DFT results

tetragonal iron aluminum silicide (Fe5AlSi4) (P4/mmm) by PET-OMat-S (machine-learned potential) (remark: without LO-TO splitting) -> highest optical phonon frequency at Γ 478 1/cm
cubic RuPt3 intermetallic (Pm-3m) by PBEsol -> E_f 0.06 eV per atom
tetragonal TiFePd2 intermetallic (I4/mmm) by PBEsol+DMFT -> largest lasting magnetic moment of any d shell in the paramagnetic regime 2.379 μ_B, maximum equal-time d-shell moment 2.629 μ_B
Sn3ZrO (Pm-3m) by r2SCAN+rVV10 -> density of states N(E) averaged over approximately EF ± 0.2 eV 0.408 states/eV per atom
trigonal palladium gold telluride (Pd2AuTe6) (P-31m) by LDA -> density of states N(E) averaged over approximately EF ± 0.2 eV 0.498 states/eV per atom
orthorhombic C1 Ge1 Sn6 (Amm2) by SCAN (remark: doubtful: it includes the strain energy of another functional's geometry) -> E_f 0.45 eV per atom
monoclinic Ag2Sn5 intermetallic (C2/m) by PBEsol -> density ρ 8.155 g cm⁻³, mean distance to the closest neighbouring atom 3.017 Å, a-axis lattice constant 5.735 Å, b lattice parameter 3.401 Å, lattice constant c 17.08 Å, conventional unit-cell parameter β 98.42 °
AgCuAuSn (Pmmm) by r2SCAN+rVV10 (remark: doubtful) -> average vF 11.75 10⁵ m/s
trigonal strontium magnesium telluride (SrMg2Te3) (P-3m1) by HSE12s -> optical absorption threshold at 10 per micron 3.153 eV, spectral reflectance at 589 nm 23.71 %, 589 nm refractive index 2.898, extinction coefficient at 589 nm 0.000, 193 nm refractive index 1.664, extinction coefficient at 193 nm 2.430
cubic gadolinium vanadium oxide (GdVO3) (Pm-3m), lattice fixed to that of PrVO3 by PBEsol+U+SOC -> density of states N(E) averaged over approximately EF ± 0.2 eV 0.536 states/eV per atom, maximum absolute site-resolved orbital moment m_orb 0.009 μ_B
HfVMo2N4 (P3m1), -0.5% biaxial strain in the (0001) plane by SevenNet-0 (machine-learned potential) -> average volume per atom 10.2 Å^3/atom
monoclinic lanthanum titanium oxide (La2Ti2O7) (P2_1) by r2SCAN -> me* 1.55 m_0